{"compound": "the reaction H2* → 2 H* on Mo(110) precovered with 10.7 O per nm²", "system": "1.12 nm² cell", "method": "rev-vdW-DF2", "remark": "this method missed its lab check on clean surfaces' barriers; the layer rearranges into a lower form than its reference; the layer has a lower arrangement that the search missed", "reverse activation energy relative to the separately adsorbed products [eV]": 0.88}
{"compound": "dissociation of adsorbed H2 into 2 adsorbed H atoms on Ru(10-15) at an EtCp coverage of 2.4 nm⁻²", "system": "in-plane cell area 1.69 nm²", "method": "RPBE//rev-vdW-DF2", "reverse activation energy relative to the separately adsorbed products [eV]": 0.79, "Ea,app (from the gas-phase reactant) [eV]": 0.16}
{"compound": "the reaction CHC(C)O* → CCO* + CH* on Rh(211) precovered with 16.9 O per nm²", "system": "1.07 nm² cell", "method": "rev-vdW-DF2", "remark": "this method missed its lab check on clean surfaces' barriers; the surface itself rearranges; an adsorbed state may be short-lived; the layer rearranges into a lower form than its reference; the layer has a lower arrangement that the search missed; the layer rearranges into a higher form than its reference, and a lower one may exist; may include a further rebuilding of the surface; the layer is metastable", "reverse activation energy relative to the separately adsorbed products [eV]": 1.47}
{"compound": "the reaction H2* + Cl* → HCl* + H* on Al-terminated θ-CuAl2(001) precovered with 9.6 Cl per nm²", "system": "1.46 nm² cell", "method": "RPBE//rev-vdW-DF2", "remark": "the surface itself rearranges; the layer has a lower arrangement that the search missed; the barrier may be too high, as the path starts above the reactants' lowest state; may include a further rebuilding of the surface", "reverse activation energy relative to the separately adsorbed products [eV]": 1.22}